Computed values

We ran HSEsol on neutral Va(Al) (site 1 of 2) in Al₂GaN₅Sc₂ [R3m] (40-atom simulation cell) (remark: doubtful) and found that its net spin magnetization integrated over the cell is 0.499 μB and its largest on-site spin moment is 0.375 μB.

We ran r2SCAN meta-GGA on NZnZr₂ [R3̄m] and found that its lattice constant a is 3.278 angstrom and its c is 20.73 angstrom.

We ran r2SCAN meta-GGA on a neutral Ti-on-Nb antisite (site 2 of 3) in Nb3TiC2Ge2 [P3m1] (32-atom cell, from the pure elements) and found that its defect formation enthalpy ΔHf is -0.61 eV.

We ran r2SCAN meta-GGA on BiCaHfO₆Sr [Cm] and found that its formation enthalpy is -2.80 eV per atom.